Calculated properties

DD-RSH-CAM gives a Si_i center in gallium antimonide-I (remark: a lower state may be missing; a charge may not be stable; a further charge may be stable; this method missed its lab check) a lowest stable charge state of -1 e.
transition-state theory with Eckart tunneling on CCSD(T)//ωB97X-D3(BJ) gives the reaction of MoO2I2 with CH3OH to form MoO2(CH3O)I and HI in the gas phase (remark: the same calculation in ωB97M-V missed its lab check on rates; its basis overbinds saddles with such heavy atoms, so the barrier is probably too low) a log10(k∞/cm³ molecule⁻¹ s⁻¹) at 100 °C of -20.3, a log10(k∞/cm³ molecule⁻¹ s⁻¹) at 200 °C of -19.1, a log10(k∞/cm³ molecule⁻¹ s⁻¹) at 300 °C of -18.2 and a log10(k∞/cm³ molecule⁻¹ s⁻¹) at 400 °C of -17.6.
LAK on r2SCAN geometries gives an O atom (bonded to 1 In, 1 Ga and 2 Zn; 3.57 Å from the defect) at interstitial H (charge +1; as a hydroxyl; nearest metals Zn at 2.4 Å, Zn at 2.5 Å, In at 2.7 Å, Ga at 2.7 Å and Zn at 2.8 Å) in melt-quenched amorphous InGaZnO4 (quench rate 3 K/ps) (remark: such values missed their lab check; a learned potential made the glass; includes a lasting rearrangement of the glass) a ¹⁷O quadrupole coupling constant (C_Q) of 1.15 MHz.
rev-vdW-DF2//r2SCAN+rVV10 gives fluorinated α-Al2O3(0001), with 15.3 bridging F per nm², after adsorbing 4.4 HF per nm² (1.37 nm² cell) (remark: a rebuilt layer, which a real surface needn't reach) a vacuum level shift relative to the unmodified surface, referenced to the electrostatic potential deep in the slab of -0.31 eV.
r2SCAN+rVV10 gives La,Sc-codoped polar orthorhombic (Pca2_1) Hf0.5Zr0.5O2 with La on 6.25% and Sc on 6.25% of the cation sites and compensating vacancies on 3.12% of the O sites (fully relaxed, single Hf14Zr14La2Sc2O62 SQS) (remark: not checked against measurements; the polar phase is strongly distorted) an ε∞ (mean) of 4.81.
CCSD(T)//PBE0-D3(BJ) predicts that the gas-phase reaction BCl2(dmp) → BCl2 + dmp (dmp: 3-dimethylaminopropyl) (remark: not checked against measurements) has a reaction enthalpy for bond cleavage at 298 K of 534.1 kJ mol⁻¹.
HSE06 band edges on the r2SCAN+rVV10 line-up predicts that wurtzite Al0.67Sc0.33N(0001) sandwiched between short-circuited Ti(0001) electrodes (monodomain ordered-alloy slab of 8 cation planes, minority cations forming zigzag chains, hcp Ti strained to be commensurate with the slab) (remark: this method missed its lab check; an electrode reconstructed; an interface reacted) has an electron Schottky barrier height with polarization pointing away from the interface of 1.19 eV, an EC − EF at the interface that the polarisation points towards of 1.47 eV, a hole injection barrier at the electrode from which the polarization points away of 2.96 eV and a p-type SBH (polarization into the interface) of 2.69 eV.
harmonic transition-state theory on r2SCAN+rVV10//rev-vdW-DF2 predicts that surface decomposition of SiClF2* to SiClF* + F* on the Si termination of TiSi2(111) in the C54 phase (remark: the same calculation in rev-vdW-DF2 missed its lab check on barriers) has a log10 of the forward rate constant in s⁻¹ at 200 °C of 7.1, a log10 of the forward rate constant in s⁻¹ at 300 °C of 8.1, a log10 of the forward rate constant in s⁻¹ at 400 °C of 8.8 and a 300 °C reverse rate constant per site at unit coverages, log10(k/s⁻¹) of 11.8.
r2SCAN on HSE06 geometries predicts that a Mo_Hf center in monoclinic hafnium dioxide [P21/c] (charge -3, spin 1/2, about C1 symmetry, nucleus: Hf with 7 O at 2.04 to 2.26 Å, 3.82 Å from the atom with the most spin) (remark: this charge is never the stable one) has a net spin within the atom's Voronoi cell of 0.003 electrons.
r2SCAN-D4/SMD//B3LYP-D4 with no outer waters gives the aqueous conversion of [CoF3(H2O)3] (octahedral, singlet) to [CoF3(H2O)2] (trigonal bipyramidal, quintet) (balancing H2O in the liquid state) (remark: not checked against measurements) a standard Gibbs energy difference (products − reactants) at 25 °C of -5.6 kJ mol⁻¹.
r2SCAN on HSE06 geometries gives C_Si–F_O in α-quartz silicon dioxide (charge 0, spin 1/2, about C1 symmetry, nucleus: C with 3 O at 1.34 to 1.37 Å, part of the defect and with the most spin) (remark: in a test radical the isotropic part was over 25% off the all-electron value) an isotropic ¹³C hyperfine coupling constant of 513 MHz and a b(¹³C) (where A∥ = a + 2b) of 72.8 MHz.
r2SCAN meta-GGA predicts that the Σ5 (001) twist grain boundary in fcc Ag has a shortest Ag-Ag distance of 2.70 Å.